[r²SCAN+rVV10] tetragonal ErMn2Ge2 (space group I4/mmm, #139): volume = 17.6 Å³/atom
[DFT (r2SCAN)] antiperovskite Nd3InN (space group Pm-3m) (remark: 4f moments left out): magnetic moment = 0.00 μB/atom
[DFT (r2SCAN)] Ba3ScIr2O9 (space group P63/mmc), neutral O vacancy: change of the net moment by a vacancy = 0.12 μB
[r²SCAN+rVV10] tetragonal CaAlBi (space group P4/nmm, #129): formation energy = -0.27 eV/atom
[a fit to the RPA's screening (on r²SCAN's bands)] tetragonal Ag2ZnGeTe4 (space group I-4, #82): inverse range of the screening = 1.15 Å⁻¹
[DFT (r2SCAN)] Na2S2O7 (space group P-1): bulk modulus = 32 GPa
[HSE06+D3] orthorhombic Cs2CdTe2 (space group Ibam, #72): volume = 42.8 Å³/atom
[DFT (r2SCAN)] (100)-oriented monoclinic SnV4O12 surface (space group C2, #5): ionization potential = 8.80 eV
[HSE06 with spin-orbit coupling] trigonal Li2TeCl6 (space group P321, #150): calculated band gap = 3.34 eV
[DFT (r2SCAN)] rhombohedral SnV6O12 (space group R-3, #148) (remark: the magnetic order is undecided): magnetic moment = 0.53 μB/atom
[r²SCAN+rVV10] rhombohedral TlBiTe2 (space group R-3m, #166): elongation of the equilibrium shape = 1, flatness of the equilibrium shape = 1.2, share of the equilibrium shape on its main form of face = 41 %, mean surface energy of the equilibrium shape = 0.37 J/m², formation energy of a 5 nm particle = -0.243 eV per atom, sphericity of the equilibrium shape = 0.93
[DFT (r2SCAN)] ZnInAlSe4 (space group I-4): volume = 26.0 Å³/atom